CaSbO<sub>3</sub> [No. 148], shear strain of +4.5% between the [11-20] and [0001] directions / GGA-PBEsol / absorption edge at α = 10 μm⁻¹ 2.023 eV / reflectivity at 589 nm 30.69 % / RI at 589 nm 3.305 / extinction coefficient κ (λ = 589 nm) 0.736 / RI at 193 nm 2.046 / extinction coefficient κ (λ = 193 nm) 1.109
Pb2ZnWO6 [I4/m] / GGA-PBEsol / absorption edge at α = 10 μm⁻¹ 2.876 eV / reflectivity at 589 nm 26.24 % / RI at 589 nm 3.100 / extinction coefficient κ (λ = 589 nm) 0.000 / RI at 193 nm 2.183 / extinction coefficient κ (λ = 193 nm) 1.759
CuBiBaTe<sub>3</sub> [No. 63], using the BaYCuTe<sub>3</sub> cell parameters / HSE / absorption edge at α = 10 μm⁻¹ 2.283 eV / reflectivity at 589 nm 39.01 % / RI at 589 nm 4.323 / extinction coefficient κ (λ = 589 nm) 0.126 / RI at 193 nm 1.437 / extinction coefficient κ (λ = 193 nm) 2.097
HfMg<sub>2</sub>O<sub>4</sub> [No. 12] / HSE / absorption edge at α = 10 μm⁻¹ 6.753 eV / reflectivity at 589 nm 7.450 % / RI at 589 nm 1.751 / extinction coefficient κ (λ = 589 nm) 0.000 / RI at 193 nm 2.157 / extinction coefficient κ (λ = 193 nm) 0.084
TiZrCa<sub>2</sub>O<sub>6</sub> [No. 123] / HSE / absorption edge at α = 10 μm⁻¹ 4.723 eV / reflectivity at 589 nm 12.84 % / RI at 589 nm 2.117 / extinction coefficient κ (λ = 589 nm) 0.000 / RI at 193 nm 2.001 / extinction coefficient κ (λ = 193 nm) 0.675
NbTaCs<sub>6</sub>Se<sub>8</sub> [No. 215] / HSE / absorption edge at α = 10 μm⁻¹ 3.229 eV / reflectivity at 589 nm 13.81 % / RI at 589 nm 2.183 / extinction coefficient κ (λ = 589 nm) 0.000 / RI at 193 nm 1.519 / extinction coefficient κ (λ = 193 nm) 0.965
K2Au2TiTe4 [C222] / r²SCAN / absorption edge at α = 10 μm⁻¹ 1.381 eV / reflectivity at 589 nm 37.56 % / RI at 589 nm 2.834 / extinction coefficient κ (λ = 589 nm) 1.859 / RI at 193 nm 1.823 / extinction coefficient κ (λ = 193 nm) 1.720
Sn<sub>4</sub>HfS<sub>4</sub>Se<sub>6</sub> [No. 156], biaxially strained by -1% in the (0001) plane / HSE06+D3(BJ) / absorption edge at α = 10 μm⁻¹ 2.534 eV / reflectivity at 589 nm 28.67 % / RI at 589 nm 3.302 / extinction coefficient κ (λ = 589 nm) 0.093 / RI at 193 nm 2.662 / extinction coefficient κ (λ = 193 nm) 2.341